Calculated properties

Crystal, Space group, Method, Remark, Result
CoNi3Sn2Y4, Cm, PET-OMat-S (machine-learned potential), doubtful: it relaxed to a cell whose proportions differ from the given one's by over 8%, modulus of rigidity (Hill average) 33.47 GPa; VRH Young's modulus 88.52 GPa; highest zone-center phonon frequency of the computed cell 202.1 cm^-1; Y2Ni2Sn–Y2Co2Sn mixing energy (Cmmm endmembers as reference) 13.26 meV atom⁻¹; Poisson's ratio (Voigt–Reuss–Hill average) 0.323; v_L (polycrystal) 4.335 km s⁻¹
As2Ba2Pt, C2/m, PET-OMat-S (machine-learned potential), -, modulus of rigidity (Hill average) 22.08 GPa; VRH Young's modulus 57.26 GPa; Poisson's ratio (Voigt–Reuss–Hill average) 0.297; v_L (polycrystal) 3.318 km s⁻¹; v_t (polycrystal) 1.784 km s⁻¹; Debye temperature from elastic constants 191.6 K
Al3Au2Ba, C2/m, PET-OMat-S (machine-learned potential), -, modulus of rigidity (Hill average) 20.65 GPa; VRH Young's modulus 55.21 GPa; Poisson's ratio (Voigt–Reuss–Hill average) 0.337; v_L (polycrystal) 3.355 km s⁻¹; v_t (polycrystal) 1.665 km s⁻¹; Debye temperature from elastic constants 196.3 K
Pb2SeSn2Te3, R-3m, r2SCAN meta-GGA, -, modulus of rigidity (Hill average) 28.38 GPa; VRH Young's modulus 70.26 GPa; C11 80.37 GPa; C12 20.76 GPa; C13 33.21 GPa